## orthorhombic intermetallic FeIr2Rh (space group Pmm2), neutral rhodium-site vacancy, 32 atoms per supercell
GGA-PBEsol results
remark: not the ground state
N(E) within ~0.4 eV of E_F: 1.165 states/eV per atom
near-E_F spin polarization: -6.06 %
total spin moment per cell: 18.91 Bohr magnetons
maximum atom-resolved spin moment: 2.544 Bohr magnetons

## L12 TiIr3 (space group Pm-3m)
rSCAN results
N(E) within ~0.4 eV of E_F: 0.701 states/eV per atom

## Ba2Ir3O9 (space group I23)
optPBE-vdW results
N(E) within ~0.4 eV of E_F: 0.629 states/eV per atom

## tetragonal FeSi2 (iron silicide) (space group P4/mmm), titanium incorporated on the silicon sublattice, 1 in every 16 substituted
HSE results
remark: doubtful: the run may have ended in a false, metastable or unconverged electronic or spin state
N(E) within ~0.4 eV of E_F: 0.257 states/eV per atom

## hexagonal Sr4Zn2AlSi5 (strontium zinc aluminum silicide) (space group P-6m2), neutral silicon-site vacancy (site 2 of 4), 36 atoms per supercell
HSE results
N(E) within ~0.4 eV of E_F: 0.240 states/eV per atom

## monoclinic intermetallic LaNb2Fe9 (space group C2/m), titanium incorporated on the niobium sublattice, 1 in every 6 substituted
r²SCAN results
remark: doubtful
N(E) within ~0.4 eV of E_F: 0.733 states/eV per atom
near-E_F spin polarization: -14.81 %
total spin moment per cell: 55.46 Bohr magnetons
maximum atom-resolved spin moment: 2.712 Bohr magnetons

## tetragonal intermetallic BaMg2AgIn (space group I4mm), zinc incorporated on the silver sublattice, x_Zn = 20%
r²SCAN results
N(E) within ~0.4 eV of E_F: 0.660 states/eV per atom

## cubic TiAs (titanium arsenide) (space group P213), (001) surface, film 5.0 angstroms in thickness
HSE results
N(E) within ~0.4 eV of E_F: 0.461 states/eV per atom

## TiCuAl6 (space group P4/mmm), neutral Ti-on-Cu antisite, 32-atom cell
r²SCAN results
N(E) within ~0.4 eV of E_F: 0.467 states/eV per atom

## MnFe3B4 (space group Pmm2), Ru substituting for Fe (site 3 of 3), 1 in 12
r²SCAN results
N(E) within ~0.4 eV of E_F: 0.426 states/eV per atom
near-E_F spin polarization: -31.26 %
total spin moment per cell: 32.18 Bohr magnetons
maximum atom-resolved spin moment: 2.586 Bohr magnetons

## La4Ni3Sb8 (space group P-4m2), neutral Ni vacancy (site 2 of 3), 30-atom cell
r²SCAN results
remark: doubtful
N(E) within ~0.4 eV of E_F: 0.568 states/eV per atom

## tetragonal VRu2Si (vanadium ruthenium silicide) (space group P42/mmc)
GGA-PBEsol results
N(E) within ~0.4 eV of E_F: 0.792 states/eV per atom
near-E_F spin polarization: 14.36 %
maximum atom-resolved spin moment: 0.450 Bohr magnetons

## Ca2Co4Ga5Ge (space group Cm), close pair
HSE results
N(E) within ~0.4 eV of E_F: 0.377 states/eV per atom

## tetragonal Ca2MgPd4Sb3 (calcium magnesium palladium antimonide) (space group P-4m2), strontium incorporated on the calcium sublattice, 1 in every 8 substituted
SG4 results
N(E) within ~0.4 eV of E_F: 0.471 states/eV per atom

## MnAg3Se4 (space group I-42m)
r²SCAN results
N(E) within ~0.4 eV of E_F: 0.590 states/eV per atom
near-E_F spin polarization: 41.87 %
maximum atom-resolved spin moment: 3.447 Bohr magnetons

## orthorhombic PtPdSi2 (platinum palladium silicide) (space group Pmc21)
r²SCAN results
N(E) within ~0.4 eV of E_F: 0.242 states/eV per atom

## rhombohedral V5Al2C3 (vanadium aluminum carbide) (space group R-3m), neutral aluminum-site vacancy, 40 atoms per supercell
optPBE-vdW results
N(E) within ~0.4 eV of E_F: 0.591 states/eV per atom

## hexagonal Nb3S4 (niobium sulfide) (space group P63/m), rhenium incorporated on the niobium sublattice, 1 in every 12 substituted
r²SCAN+D3(BJ)-ATM results
N(E) within ~0.4 eV of E_F: 0.273 states/eV per atom

## orthorhombic InAuZrTe3 (indium gold zirconium telluride) (space group Cmcm)
GGA-PBEsol results
N(E) within ~0.4 eV of E_F: 0.271 states/eV per atom
shear modulus (VRH average): 20.21 GPa
Young's modulus (Voigt–Reuss–Hill average): 51.11 GPa
ν_H: 0.264
polycrystalline longitudinal elastic wave velocity v_l: 2.769 km s⁻¹
polycrystalline shear wave velocity: 1.567 km s⁻¹

## cubic intermetallic MnNi2Zn (space group Fm-3m), neutral nickel-on-manganese antisite, 32 atoms per supercell
SOGGA results
N(E) within ~0.4 eV of E_F: 0.635 states/eV per atom
near-E_F spin polarization: -22.06 %
total spin moment per cell: 31.46 Bohr magnetons
maximum atom-resolved spin moment: 3.371 Bohr magnetons

## tetragonal intermetallic TiPt12Sn3 (space group P4/mmm), zinc incorporated on the tin sublattice (site 1 of 2), 1 in every 6 substituted
r²SCAN results
N(E) within ~0.4 eV of E_F: 0.412 states/eV per atom

## tetragonal TiFeO4 (titanium iron oxide) (space group I-4m2), osmium incorporated on the iron sublattice, 1 in every 5 substituted
r²SCAN results
remark: doubtful
N(E) within ~0.4 eV of E_F: 0.186 states/eV per atom
near-E_F spin polarization: -9.05 %
total spin moment per cell: 16 Bohr magnetons
maximum atom-resolved spin moment: 3.653 Bohr magnetons

## tetragonal La2Co3CuAs4 (lanthanum cobalt copper arsenide) (space group P-4m2)
GGA-PBEsol results
N(E) within ~0.4 eV of E_F: 0.616 states/eV per atom
near-E_F spin polarization: -17.83 %
shear modulus (VRH average): 66.72 GPa
Young's modulus (Voigt–Reuss–Hill average): 171.4 GPa
C11: 220.5 GPa
C12: 80.06 GPa

## TiVAl2 (space group P4/mmm)
TM results
N(E) within ~0.4 eV of E_F: 0.761 states/eV per atom

## orthorhombic intermetallic Sr2MgAu3Al4 (space group C222), silicon incorporated on the aluminum sublattice (site 1 of 3), 1 in every 12 substituted
GGA-PBEsol results
N(E) within ~0.4 eV of E_F: 0.474 states/eV per atom

## tetragonal intermetallic Mg3Pt12Ag (space group P4/mmm), neutral platinum-site vacancy (site 3 of 5), 32 atoms per supercell
optB88-vdW results
N(E) within ~0.4 eV of E_F: 0.770 states/eV per atom

## RuO2 (space group P42/mnm)
SCAN results
N(E) within ~0.4 eV of E_F: 0.579 states/eV per atom

## tetragonal intermetallic BaAu2Ga2 (space group P4/nmm), neutral gallium-site vacancy (5-fold site), 40 atoms per supercell
r²SCAN results
N(E) within ~0.4 eV of E_F: 0.487 states/eV per atom

## hexagonal intermetallic PtAu (space group P63/mmc), neutral platinum-site vacancy, 48 atoms per supercell
r²SCAN+SOC results
N(E) within ~0.4 eV of E_F: 0.623 states/eV per atom

## rhombohedral SrHfP2 (strontium hafnium phosphide) (space group R3m), germanium incorporated on the phosphorus sublattice (6-fold site), 1 in every 14 substituted
HISS results
N(E) within ~0.4 eV of E_F: 0.167 states/eV per atom

## tetragonal intermetallic Mg9In4 (space group I4/m)
r²SCAN results
N(E) within ~0.4 eV of E_F: 0.356 states/eV per atom

## hexagonal intermetallic Ag3ZnIn3 (space group P63/mmc)
r²SCAN+D3(BJ)-ATM results
N(E) within ~0.4 eV of E_F: 0.328 states/eV per atom